Calculated properties

HSE06 hybrid DFT predicts that BaAl2Ti2O8 [P-3] has a magnetic moment of 0.00 μB/atom.

r2SCAN meta-GGA predicts that WC-type MoN [P-6m2] has a magnetic moment of 0.00 μB/atom.

r2SCAN meta-GGA predicts that pyrochlore samarium stannate (remark: 4f moments left out) has a magnetic moment of 0.00 μB/atom.

r2SCAN meta-GGA gives Sc2CdN [Cmcm, #63] a magnetic moment of 0.00 μB/atom.